Computed values

orthorhombic CoCuSi2 (space group Pmn21) by PET-OMat-S (machine-learned potential) (remark: doubtful: it relaxed to a cell whose proportions differ from the given one's by over 8%) → softest optical mode frequency at q = 0 (negative if unstable) 132.1 cm-1
Sn2GeSi7 (space group Imm2), +3% shear strain between [001] and [100] by DFT (r2SCAN) → ⟨dNN⟩ 2.417 Å, minimum distance from Si to its nearest neighbors 2.372 Å, maximum first-shell Si–neighbour separation r_max 2.571 Å
monoclinic Cu2GeO2 (space group C2/c) by DFT (PBEsol) → effective mass of electrons 0.47 m₀
trigonal Ti2Mo5CrN8 (space group P3m1), +3% biaxial (0001) strain at constant perpendicular cell length by DFT (PBE) → ⟨dNN⟩ 2.170 Å, minimum distance from N to its nearest neighbors 2.119 Å, maximum first-shell N–neighbour separation r_max 2.284 Å
berthierite (FeSb2S4), (001) biaxial strain, ε = +1.2% by DFT (r2SCAN) → strain energy 1.999 meV per atom, average in-plane stress (σxx + σyy)/2 (tensile > 0) 1.311 GPa
rhombohedral CuPTe2 (space group R-3m) by LDA (VWN) → DOS near EF (about ±0.2 eV) 0.362 states/eV per atom
TaNbO5 (space group P21/m), +3.6% biaxial strain in the (001) plane, other dimensions held by DFT (PBEsol) → strain energy 56.49 meV per atom, average in-plane stress (σxx + σyy)/2 (tensile > 0) 17.14 GPa
orthorhombic NaInSTe (space group I212121) by PET-OMat-S (machine-learned potential) (remark: doubtful: it relaxed to a cell whose proportions differ from the given one's by over 8%) → heat of formation -0.73 eV per atom
ordered GeS1.25Se0.75, freestanding sheet, constrained to the Sn4S5Se3 lattice by DFT (PBEsol) → calculated band-gap energy 0.34 eV
hexagonal ordered Mo0.5W0.5Te2 (space group P-6m2) by DFT (LDA) → effective mass of electrons 0.46 m₀
monoclinic ordered MgGe0.5Si0.5N2 (space group Pc) by SevenNet-0 (machine-learned potential) → G_VRH 83.32 GPa, modulus of elasticity (Hill average) 212.9 GPa, Poisson's ratio from the Hill-averaged bulk and shear moduli 0.277, longitudinal sound speed in the polycrystalline material 8.522 km s⁻¹, transverse sound velocity vt of the polycrystalline aggregate 4.730 km s⁻¹, Debye characteristic temperature from elastic data 696.0 K
tetragonal MgLu2O4 (space group I4/mmm), external pressure of 6 GPa by DFT (LDA) (remark: without LO-TO splitting) → highest-frequency Γ mode without LO–TO splitting 1012 cm-1